r²SCAN with half a core hole run on a-InGaZnO4 at a low density of 5.53 g/cm³, O atom (of a hydroxyl; neighbours Zn at 1.96 Å (which has 5 O), Ga at 2.10 Å (5 O), Zn at 2.40 Å (5 O); H at 0.973 Å; 0.97 Å from the defect) at interstitial H (charge +1; as a hydroxyl; nearest metals Zn at 2.4 Å, Ga at 2.7 Å, Zn at 2.8 Å, Ga at 2.8 Å and Zn at 2.9 Å), broadened by 1 eV, energy scale aligned to the experimental peak of ZnO (remark: such values missed their lab check; a learned potential made the glass) finished: E_onset (O K-edge, σ = 0.25 Mb) = 533.81 eV, centre of gravity of the oxygen K-edge X-ray absorption spectrum over 528–548 eV = 540.09 eV, X-ray absorption peak energy E_p (O K edge, 1st of 2 peaks) = 535.6 eV, O K-edge XAS peak position (peak 2 of 2) = 540.3 eV
r²SCAN with a full core hole run on amorphous indium gallium zinc oxide with an atomic ratio of In:Ga:Zn = 1:4:1, O atom (of a hydroxyl; neighbours Ga at 1.87 Å (which has 4 O), Ga at 2.15 Å (5 O), In at 2.34 Å (6 O); H at 0.995 Å; 1.0 Å from the defect) at interstitial H (charge +1; as a hydroxyl; nearest metals Ga at 2.2 Å, Zn at 2.4 Å, Ga at 2.7 Å, In at 2.8 Å and In at 2.9 Å), broadened by 1 eV, energy scale aligned to the experimental peak of ZnO (remark: such values missed their lab check; a learned potential made the glass) finished: E_onset (O K-edge, σ = 0.25 Mb) = 534.13 eV, centre of gravity of the oxygen K-edge X-ray absorption spectrum over 528–548 eV = 539.73 eV, X-ray absorption peak energy E_p (O K edge, 1st of 4 peaks) = 536.3 eV, O K-edge XAS peak position (peak 2 of 4) = 538.9 eV, O K-edge absorption peak energy (3rd of 4 peaks) = 541.1 eV, energy position of peak 4 of 4 in the O K-edge X-ray absorption near-edge structure = 544.7 eV
r²SCAN with half a core hole run on a-InGaO (In:Ga = 1:5), O atom (neighbours Ga at 1.84 Å (which has 4 O), Ga at 1.90 Å (5 O), In at 2.15 Å (5 O)), melt-quench model no. 8, without defects, 1 eV smearing, energy calibration from the experimental ZnO peak position (remark: such values missed their lab check; a learned potential made the glass) finished: E_onset (O K-edge, σ = 0.25 Mb) = 532.05 eV, centre of gravity of the oxygen K-edge X-ray absorption spectrum over 528–548 eV = 539.50 eV, X-ray absorption peak energy E_p (O K edge, 1st of 4 peaks) = 534.6 eV, O K-edge XAS peak position (peak 2 of 4) = 537.0 eV, O K-edge absorption peak energy (3rd of 4 peaks) = 541.4 eV, energy position of peak 4 of 4 in the O K-edge X-ray absorption near-edge structure = 544.1 eV
r²SCAN with a full core hole run on a-InZnO (In:Zn = 1:2), O atom (neighbours Zn at 1.99 Å (which has 3 O), Zn at 2.01 Å (4 O), In at 2.14 Å (5 O), In at 2.19 Å (6 O); 3.48 Å from the defect) at an O vacancy (charge +2; the missing O was bonded to 2 In and 1 Zn; nearest metals In at 2.1 Å, Zn at 2.2 Å, In at 2.3 Å, Zn at 2.6 Å and Zn at 3.2 Å), broadened by 1 eV, energy scale aligned to the experimental peak of ZnO (remark: such values missed their lab check; a learned potential made the glass) finished: E_onset (O K-edge, σ = 0.25 Mb) = 531.40 eV, centre of gravity of the oxygen K-edge X-ray absorption spectrum over 528–548 eV = 538.47 eV, X-ray absorption peak energy E_p (O K edge, 1st of 3 peaks) = 533.8 eV, O K-edge XAS peak position (peak 2 of 3) = 537.0 eV, O K-edge absorption peak energy (3rd of 3 peaks) = 540.4 eV
r²SCAN with half a core hole run on amorphous indium gallium zinc oxide with an atomic ratio of In:Ga:Zn = 2:3:1, O atom (of a hydroxyl; neighbours Ga at 1.88 Å (which has 4 O), In at 2.15 Å (6 O); H at 0.975 Å; 0.98 Å from the defect) at interstitial H (charge +1; as a hydroxyl; nearest metals Ga at 2.4 Å, Ga at 2.6 Å, In at 2.7 Å, Ga at 2.8 Å and Ga at 3.0 Å), broadened by 1 eV, energy scale aligned to the experimental peak of ZnO (remark: such values missed their lab check; a learned potential made the glass) finished: E_onset (O K-edge, σ = 0.25 Mb) = 534.53 eV, centre of gravity of the oxygen K-edge X-ray absorption spectrum over 528–548 eV = 540.06 eV, X-ray absorption peak energy E_p (O K edge, 1st of 2 peaks) = 536.4 eV, O K-edge XAS peak position (peak 2 of 2) = 539.9 eV
r²SCAN with a full core hole run on a-GaZnO (Ga:Zn = 5:1), O atom (of a hydroxyl; neighbours Ga at 2.03 Å (which has 4 O), Ga at 2.10 Å (5 O), Zn at 2.36 Å (5 O); H at 0.981 Å; 0.98 Å from the defect) at interstitial H (charge +1; as a hydroxyl; nearest metals Ga at 2.4 Å, Ga at 2.4 Å, Ga at 2.5 Å, Ga at 2.9 Å and Zn at 3.1 Å), broadened by 1 eV, energy scale aligned to the experimental peak of ZnO (remark: such values missed their lab check; a learned potential made the glass) finished: E_onset (O K-edge, σ = 0.25 Mb) = 533.56 eV, centre of gravity of the oxygen K-edge X-ray absorption spectrum over 528–548 eV = 539.28 eV, X-ray absorption peak energy E_p (O K edge, 1st of 3 peaks) = 535.1 eV, O K-edge XAS peak position (peak 2 of 3) = 536.9 eV, O K-edge absorption peak energy (3rd of 3 peaks) = 538.7 eV
LAK with a full core hole on r²SCAN geometries run on amorphous Ga-Zn oxide (Ga:Zn = 1:2), O atom (neighbours Ga at 1.86 Å (which has 4 O), Zn at 1.95 Å (4 O), Ga at 2.12 Å (5 O), Zn at 2.15 Å (4 O)), defect-free, quenched sample 1, 1 eV broadening, energy scale calibrated to ZnO's measured peak (remark: such values missed their lab check; a learned potential made the glass) finished: E_onset (O K-edge, σ = 0.25 Mb) = 532.50 eV, centre of gravity of the oxygen K-edge X-ray absorption spectrum over 528–548 eV = 538.93 eV, X-ray absorption peak energy E_p (O K edge, 1st of 2 peaks) = 534.6 eV, O K-edge XAS peak position (peak 2 of 2) = 541.5 eV